DFT results

formula; space group; theory; remark; formation energy referenced to the Pm-3m phases of Ca3GeO and Sr3GeO [meV per atom]
Sr5CaGe2O2; #139; DFT-r2SCAN; doubtful: the cell and its end members may not have kept one structure; 12.07